PBEsol gives orthorhombic MgSiN₂ (+2% biaxial strain in the (010) plane, other dimensions held) a wavenumber of the lowest-lying optical phonon at the Brillouin zone centre (negative if imaginary) of 208.6 cm^-1 and a mean electronic dielectric constant ε_∞ of 4.484. PBE predicts that cubic spinel Cr₂CdO₄ (spins ferromagnetic) has a net magnetic moment μ of 0.9 μB per atom. r²SCAN+D3(BJ) predicts that NbW₃S₄Te₄ (space group P3m1) (+2.4% biaxial strain in the (0001) plane) has a unit-cell parameter a of 3.464 Å, a length of lattice vector c of 25.98 Å, a mass per unit volume of 7.893 g/cm³, an average nearest-neighbor distance of 2.553 Å, a d_min(W–first shell) of 2.454 Å and a first-shell W bond distance (max.) of 2.729 Å. PBEsol predicts that CsCl-type RuSi (space group Pm-3m) (+2% biaxial strain in the (001) plane) has a mass per unit volume of 8.410 g/cm³, an average nearest-neighbor distance of 2.550 Å, a d_min(Si–first shell) of 2.550 Å, a first-shell Si bond distance (max.) of 2.550 Å and an ε_zz (z normal to the (001) plane) of -1.025 %. Experiment gives unstrained RuSi (β, B2, Pm-3m) a density of 8.5 g/cm³. PET-OMat-S (machine-learned potential) predicts that Fe₂PtPdNi₄ intermetallic (space group Amm2) (-0.5% uniaxial strain along [001]) has an E(ε) − E(0) of 0.128 meV per atom and a uniaxial stress σ (positive in tension) of -0.679 GPa. PBE+D3 predicts that ordered Ge₁.₅Si₁.₅N₄ (space group Imm2) has an electron effective mass m* of 0.36 m0. r2SCAN predicts that cubic perovskite HfPbO₃ has a mass per unit volume of 10.31 g/cm³, an average nearest-neighbor distance of 2.230 Å, a unit-cell parameter a of 4.119 Å and an average distance from the Hf site to its 6 nearest neighbors of 2.059 Å. LDA gives Bi₃Sb₅ (bismuth antimonide) (space group R3m) an isotropic shear modulus μ (Hill approximation) of 23.42 GPa, a VRH Young's modulus of 60.08 GPa, an elastic stiffness constant C11 of 95.80 GPa, an elastic stiffness constant C12 of 30.37 GPa, an elastic stiffness constant C13 of 31.07 GPa and an elastic stiffness constant C33 of 53.62 GPa. r2SCAN predicts that Pt₃Cd₃Ga₂ intermetallic (space group Pmm2) has a density of states within about 0.2 eV of the Fermi energy of 0.298 states/eV per atom. AM05 predicts that ordered Sn₀.₂₅Si₁.₇₅C (space group P3m1) (remark: doubtful: it includes the strain energy of another functional's geometry) has a formation energy per atom of 0.1 eV atom⁻¹. LDA gives WVS2Te2 (space group P3m1) (+3% biaxial strain in the (0001) plane) a calculated band-gap energy of 0.0 eV. PET-OMat-S (machine-learned potential) gives Al₃RhRu₄NbTi (space group Amm2) a wavenumber of the lowest-lying optical phonon at the Brillouin zone centre (negative if imaginary) of 95.08 cm^-1. PET-OMAD-S+D3(BJ) (machine-learned potential) predicts that CdMgPI (space group P3m1) (+1% biaxial strain in the (0001) plane) has an E(ε) − E(0) of 1.949 meV per atom and a mean in-plane normal stress in the tension-positive convention of 0.985 GPa. LDA gives Mg₃Lu intermetallic (space group Pm3̄m) a calculated band-gap energy of 0.0 eV. MACE-MPA-0 (machine-learned potential) gives TiFeCoNi (space group Pmm2) (remark: without LO-TO splitting) a highest phonon wavenumber at q = 0 (without LO–TO splitting) of 266 cm^-1. r2SCAN gives Ge₉Sn₂Si (space group Cm) (+1.5% uniaxial strain along [001]) a density of states within about 0.4 eV of the Fermi energy of 0.030 states/eV per atom, an E(ε) − E(0) of 2.000 meV per atom and a uniaxial stress σ (positive in tension) of 1.751 GPa. PBE+U gives AgCu3Mn2F12 (space group Cmmm) a unit-cell parameter a of 6.808 Å, a b-axis length of 6.848 Å and a length of lattice vector c of 9.950 Å. PBEsol+D3 gives PbSiCl6 (space group P312) (+0.75% shear strain between [11-20] and [0001]) an E(ε) − E(0) of 0.007 meV per atom and a τ of 0.010 GPa. PET-MAD-S 1.6 (machine-learned potential) gives WMo2Si6 (space group C222) a cell volume per atom of 13 Å³/atom. PBEsol predicts that monoclinic NaOH (+3% uniaxial strain along [010], other dimensions held) has a calculated E_g (direct) of 2.936 eV. PBE gives Sr₂ZnWO₆ (strontium zinc tungsten oxide) (space group Fm3̄m) (at 8 GPa) a wavenumber of the lowest-lying optical phonon at the Brillouin zone centre (negative if imaginary) of -155.0 cm^-1. SevenNet-0 (machine-learned potential) predicts that YVCoAu (space group Amm2) has a wavenumber of the lowest-lying optical phonon at the Brillouin zone centre (negative if imaginary) of -71.63 cm^-1. r²SCAN+D3(BJ) gives HgMg2S2Se (space group P3m1) a calculated E_g (direct) of 1.529 eV. r2SCAN gives a free-standing 2D crystal of InS (indium sulfide) (+0.5% biaxial strain in its plane) an electron effective mass m* of 0.38 m0.